DFT results

compound, system, theory, remark, mean energy of the lowest minority-spin W d level in the conduction band (above the valence band edge) [eV], bottom of the lowest minority-spin W d level in the conduction band (above the valence band edge) [eV], top of the lowest minority-spin W d level in the conduction band (above the valence band edge) [eV], filling of the lowest minority-spin W d level in the conduction band [%], share on W of the lowest minority-spin W d level in the conduction band [%]
rutile GeO2 (P42/mnm) containing 7.5×10²⁰ cm⁻³ substitutional W on Ge sites (2.08% site fraction), "periodic array of neutral dopants, undoped r2SCAN lattice, site symmetry mmm, no SOC", DFT (r2SCAN), "not checked against measurements; another form is close in energy, and other methods may prefer it; dopant states pin the Fermi level, so the carrier count is an estimate", 3.88, 3.85, 3.92, 0.0, 65